DFT results

| crystal | symmetry | system | method | remark | result |
|---|---|---|---|---|---|
| NiAgS4 | P2/c | neutral S vacancy (site 2 of 2), 24-atom cell, from the pure elements | r2SCAN | - | E_form 0.8 eV |
| Ag4Cu3Al | P3m1 | Ga substituting for Al, 1 in 4 | r2SCAN | - | energy of substitution 0.1 eV |
| monoclinic In6P5As | Pm | selenium atom occupying an arsenic lattice site, 1-in-4 replacement | LDA | doubtful: it includes the strain energy of another functional's geometry | energy of substitution -0.1 eV |
| SnI2O6F2 | P21 | sheet, 1 layer | r2SCAN+D3(BJ) | - | cleaving energy 0.4 J/m^2 |